Os on Al's site in wurtzite AlN (P63mc) (charge +2, spin 1/2, about Cs symmetry, nucleus: Al with 4 N at 1.85 to 1.98 Å, 2.99 Å from the atom with the most spin, mean of 2 alike) was studied in PBEsol on HSE06 geometries (remark: the isotropic part lacks core polarization), where its ²⁷Al isotropic hyperfine coupling constant equals 24.0 MHz and its b(²⁷Al) = (A_∥ − A_iso)/2 equals 2.69 MHz.

Ga on Al's site next to La on Al's site in alpha-Al2O3 (R-3c) (charge -1, spin 1/2, about C1 symmetry, nucleus: Al with 6 O at 1.84 to 1.98 Å, 3.67 Å from the atom with the most spin) was studied in r2SCAN on HSE06 geometries (remark: this charge is never the stable one; the isotropic part lacks core polarization), where its ²⁷Al isotropic hyperfine coupling constant equals 7.85 MHz and its b(²⁷Al) = (A_∥ − A_iso)/2 equals 0.34 MHz.

An Al-on-Si substitution complexed with a F-on-O substitution in zircon-type hafnium silicate (charge +1, spin 1/2, about C1 symmetry, nucleus: Al with 3 O at 1.68 to 1.79 Å and 1 F at 1.73 Å, part of the defect, 1.79 Å from the atom with the most spin) was studied in DD-PBE0 on HSE06 geometries (remark: the isotropic part lacks core polarization), where its ²⁷Al isotropic hyperfine coupling constant equals -23.3 MHz and its b(²⁷Al) = (A_∥ − A_iso)/2 equals 1.41 MHz.

An Al-on-Ga substitution complexed with a Zn-on-Ga substitution in β-gallium(III) oxide (charge +1, spin 1, on the Ga site with 4 O at a mean 1.84 Å and the Ga site with 6 O at a mean 2.00 Å, about C1 symmetry, nucleus: Al with 6 O at 1.87 to 1.99 Å, part of the defect, 1.97 Å from the atom with the most spin) was studied in HSE06 hybrid DFT (remark: the isotropic part lacks core polarization), where its ²⁷Al isotropic hyperfine coupling constant equals -8.18 MHz and its b(²⁷Al) = (A_∥ − A_iso)/2 equals 0.50 MHz.